LAK on r2SCAN geometries run on reduced-density amorphous InGaZnO₄ (ρ = 4.75 g cm⁻³), O atom (bonded to 2 Ga and 1 Zn at 1.83 to 1.90 Å), quenched sample no. 3, free of defects (remark: such values missed their lab check; a learned potential made the glass) finished: ¹⁷O NMR quadrupolar coupling parameter C_Q = 4.10 MHz